Computed values

Crystal	Space group	System	Functional	Remark	Result
Mo	Im-3m	foreign Pd atom on the (110) crystal face, unreconstructed, with the step along [1-11], on the vicinal (5 4 -1) surface with terraces 11.5 Å wide, one Pd per 8.1 Å of step, relative to Pd in place of a top-layer Mo atom in the terrace's middle	PBEsol	not checked against measurements	site energy for substitution of a step-edge Mo atom -0.30 eV; site energy of the solute embedded in the lower terrace in place of a top-layer molybdenum atom at the step foot 0.62 eV; energy of the adatom site at the step, with the extra Mo atom at its bulk chemical potential -0.27 eV; terrace adatom site energy E_site (bulk reference for the extra host Mo atom) 0.14 eV
Al3Sc	Pm-3m	Sc vacancy at the antiphase boundary on (111), with a shift of 1/2[1-10], relative to its site in the bulk	RPBE on rescaled r2SCAN geometries (VASP)	not checked against measurements	relative energy of the site adjacent to 11 Al and 1 Sc atoms at a distance of 1.2 Å from the middle of the fault 0.072 eV; E_site at d = 3.5 Å from the fault center (next to 12 Al) 0.042 eV